Computed values

[r²SCAN] rhombohedral Cu₃VSeS₃ (R3m), +0.75% (0001) biaxial strain: energy relative to the unstrained cell = 0.414 meV/atom, mean in-plane stress, positive in tension = 0.575 GPa
[GGA-PBEsol] trigonal Al₅GaN₆ (P31m), uniaxial strain ∥ [0001]: -1.5%: calculated band gap = 3.69 eV
[vdW-DF-cx] cubic perovskite KNiF₃, ε_biax = +3% in the (001) plane, all other strains zero: largest spin moment on one atom = 1.566 μB; vs experiment: unstrained KNiF3 (perovskite, Pm-3m): ordered moment = 2.2 μB (for Ni)
[GGA-PBEsol] orthorhombic CoCuAl (Imma): lattice constant a = 4.593 Å, lattice constant b = 4.707 Å, lattice constant c = 6.768 Å, density = 6.785 g/cm³, mean distance to the nearest neighbour = 2.459 Å